Calculated properties

formula; space group; system; functional; remark; result
TiV3In2C2; P3m1; neutral V vacancy (site 1 of 3), 32-atom cell; r2SCAN; -; density of states within about 0.4 eV of the Fermi level 0.574 states/eV per atom
In2AlF6; C2/m; (010) surface plane, 3.6-Å-thick slab; HSE06; doubtful: it includes the strain energy of another functional's geometry; surface energy 0.21 J/m²
SiO2; P1; neutral Fe interstitial, 48-atom cell, O-rich; HSE06; -; formation energy 3.69 eV
SnPb2Ge2Si; Cm; -; AM05; doubtful: it includes the strain energy of another functional's geometry; formation energy 0.24 eV per atom
dhcp iron(I) hydride; P63/mmc; Co incorporated on the Fe sublattice (Co(Fe)) (site 1 of 2), with 25% cobalt; PBEsol+DMFT; -; "largest lasting moment of a d shell in the paramagnet 1.631 μB; largest instantaneous moment of a d shell 2.255 μB"
RbLi2BiCl6; R-3; (11-20) surface plane, 6.6-Å-thick slab; HSE06; doubtful: the cells may differ in a second way, such as a distortion that only some of them made, so their differences needn't come from the stated change; ionization energy 7.80 eV
HfGeO4 (hafnium germanate); P4/nbm; (100) surface plane, 10.2-Å-thick slab; HSE06; -; electron affinity 3.26 eV
KAgSe; P4/nmm; (100) surface plane, 8.9-Å-thick slab; r2SCAN; -; ionization energy 3.57 eV